Calculated properties

formula & space group & case & theory & result \\
\hline
tetragonal CSiO$_4$ & I4$_1$md & -2.4% uniaxial strain along [110] & mBJ & electron band mass 0.49 m_0 \\
monoclinic Sr$_2$HfTiO$_6$ & C2/m & - & MACE-MPA-0 (machine-learned potential) & lowest Γ-point phonon frequency excluding acoustic modes (imaginary reported as negative) 55.92 cm⁻¹ \\